DFT results

According to PBE0, YLuO3 [I4/mcm, No. 140] has a calculated direct gap Eg,dir of 4.823 eV. At the DFT-PBEsol level, Ti3TaAl8 [Imm2, No. 44] shows a mean density of states in a window of roughly ±0.4 eV centred on EF of 0.471 states/eV per atom.